Task: estimate the DFT-r2SCAN result for BNi<sub>2</sub>Zn<sub>2</sub> (space group #12).
Answer: mismatch between the occupied Ni d states and those of Pd 0.26 eV